Simulation summary

[PBEsol+DMFT] In2Ti2O7 [C2/m], -2% biaxial strain in the (001) plane: largest lasting moment of a d shell in the paramagnet = 0.000 μB, largest instantaneous moment of a d shell = 1.197 μB
[hybrid DFT (HSE06)] tetragonal ordered Cd0.8Hg0.2Se0.2Te0.8 [I-4m2]: lowest optical phonon at the zone centre (negative if imaginary) = 24.70 cm⁻¹
[DFT (LDA)] MgPd2Ga [P4/mmm]: formation energy = -0.73 eV per atom
[DFT (r2SCAN)] tetragonal LaYV2O8 [I-4m2], at 3 GPa: calculated smallest direct gap = 3.418 eV